DFT results

According to r2SCAN meta-GGA, rhombohedral Y₈CP₃Se₃ (R3̄m) has a real relative permittivity (n² − k²) at 633 nm of 3.4 and a dielectric loss factor ε″ at 633 nm wavelength of 3.7.
At the r²SCAN+U level, orthorhombic CaTi₂O₄ (Pmmn) shows an electron band mass of 3.20 mₑ.